Calculated properties

crystal & case & functional & remark & result \\
\hline
Si(110) surface with each topmost Si atom bonded to one H atom & etch step (*Si)(*SiH)SiH2 + H(g) → (*Si)SiH3 + *SiH• (H• breaking the Si-Si chain bond; once the site has reacted with 1 H2), supercell cross-section 1.25 nm² & r2SCAN+rVV10 & not checked against measurements & reaction energy (from the separated reactants to the product, at the best site found) -0.95 eV \\
H$_2$O(ads) → OH(ads) + H(ads) on RuAl(100) (Al termination, O precoverage 20.5 nm⁻²) & cell cross-section 1.07 nm^2 & r2SCAN+rVV10//rev-vdW-DF2 & not checked against measurements; the surface itself rearranges; an adsorbed state may be short-lived; the layer rearranges into a higher form than its reference, and a lower one may exist; the layer has a lower arrangement that the search missed; may include a further rebuilding of the surface & reaction energy (each species adsorbed separately) -2.34 eV \\
surface reaction NbBr$_5$(ads) + SiI$_3$(ads) → NbBr$_4$(ads) + SiBrI$_3$(ads) on Si-terminated NbSi$_2$(10-12) & - & rev-vdW-DF2 & this method puts whole depositions too far uphill & reaction energy (each species adsorbed separately) 0.57 eV \\
CH$_2$CHCHCCH$_2$* ⟶ CH$_2$CCHCCH$_2$* + H* at the Si-terminated (011) facet of PtSi (lattice constants b < a < c) & - & RPBE//rev-vdW-DF2 & not checked against measurements & reaction energy (each species adsorbed separately) 0.74 eV \\
elementary step cyclo[CH(O)CH$_2$CH$_2$CHCHCH]* + O* -> cyclo[CH(O)CH$_2$CHCHCHCH]* + OH* on the Rh(111) surface & - & r2SCAN+rVV10//rev-vdW-DF2 & not checked against measurements; the slab's lower magnetic state isn't used & reaction energy (each species adsorbed separately) 0.03 eV \\
scission of surface-bound CH$_2$C(O)CC(C)O into surface-bound CH$_2$C(C)O and CCO on Mo(110) & - & RPBE//rev-vdW-DF2 & not checked against measurements & reaction energy (each species adsorbed separately) -0.71 eV \\
CHCHCH* → C$_2$H$_2$* + CH* step on the Si-terminated IrSi(011) surface, indexed with b < a < c & - & rev-vdW-DF2 & not checked against measurements & reaction energy (each species adsorbed separately) 1.19 eV \\
SiICH$_3$* → CH$_3$* + SiI* on Si-terminated C54-TiSi$_2$(111) & - & RPBE//rev-vdW-DF2 & not checked against measurements & reaction energy (each species adsorbed separately) 0.48 eV \\
clean Cu(111) & reaction AlMe2(OiPr) → AlMe(OiPr)* + Me* (AlMe2(OiPr) = isopropoxodimethylaluminium) at a full inhibitor layer of acetic acid (bound by AcOH → C2H3O2* + ½ H2; 6.7 per nm²), simulation cell cross-section 1.48 nm² & rev-vdW-DF2//r2SCAN+rVV10 & not checked against measurements; the inhibitors move aside, over an unknown barrier & reaction energy (from the separated reactants to the adsorbed products) -1.07 eV \\
reaction N$_2$* → 2 N* on Al-terminated Al$_3$Ti(110) & - & rev-vdW-DF2 & not checked against measurements & reaction energy (each species adsorbed separately) -1.97 eV \\
amorphous Al2O3 with 7.2 OH per nm² & reaction [C2H5S2]* + MoO2Cl2 → Cl* + [C2H5S2]MoO2Cl at a full inhibitor layer of 1,2-ethanedithiol (bound by ethanedithiol + OH* → C2H5S2* + H2O; 2.7 per nm²), 1.11 nm² cell & HSE06-D3(BJ)//r2SCAN+rVV10 & not checked against measurements; one patch of a glass that a learned potential made; the separated products may be too high; the slab has a lower form & reaction energy (from the separated reactants to the separated products) -0.08 eV \\
a-SiO$_2$ slab with 4.1 surface OH per nm² & reaction [C4H7O2]* + HfCl4 → Cl* + [C4H7O2]HfCl3 at a full inhibitor layer of butanoic acid (bound by nPrCOOH + OH* → C4H7O2* + H2O; 3.4 per nm²), less one molecule per cell,, simulation cell cross-section 1.45 nm² & rev-vdW-DF2//r2SCAN+rVV10 & not checked against measurements; one patch of a glass that a learned potential made; the slab has a lower form & reaction energy (from the separated reactants to the adsorbed products) -0.20 eV \\
reaction cyclo[C(CH2CH3)CH2CH2CHCH]* → EtCpH* + H* on Ir(111) & EtCpH: 1-ethylcyclopentadiene & optB88-vdW//rev-vdW-DF2 & not checked against measurements & reaction energy (each species adsorbed separately) -0.50 eV \\
a-Si$_2$N$_2$O (NH$_2$: 1.7 nm⁻², OH: 3.4 nm⁻², NH: 3.4 nm⁻²) & reaction O-[C3H9Si]* + MoO2Cl2 → O-MoOCl2(O[C3H9Si])* at a full inhibitor layer of (dimethylamino)trimethylsilane (bound by SiMe3(NMe2) + H* → SiC3H9* + C2H7N; 2.5 per nm²), less one molecule per cell,, simulation cell cross-section 1.18 nm² & rev-vdW-DF2//r2SCAN+rVV10 & not checked against measurements; its edge-sharing tetrahedra may be unusually reactive; one patch of a glass that a learned potential made; the slab has a lower form & reaction energy (from the separated reactants to the adsorbed products) -0.20 eV \\
a-Ta$_2$O$_5$ slab with 4.7 surface OH per nm² & reaction O-H* + MoO2Cl2 → O-MoOCl2(OH)* at a full inhibitor layer of butylphosphonic acid (bound by BuPO3H2 + OH* → PC4H10O3* + H2O; 4.7 per nm²), less one molecule per cell,, simulation cell cross-section 1.27 nm² & ωB97M-V//r2SCAN+rVV10 & not checked against measurements; a surface atom is drawn up, over an unknown barrier; one patch of a glass that a learned potential made; the reference layer relaxed to a lower form; the slab has a lower form & reaction energy (from the separated reactants to the adsorbed products) 0.12 eV \\
elementary step SiBrCl$_3$* + * → SiCl$_3$* + Br* on TaSi$_2$(10-12) with Si termination & - & optB88-vdW//rev-vdW-DF2 & not checked against measurements & reaction energy (each species adsorbed separately) -1.12 eV \\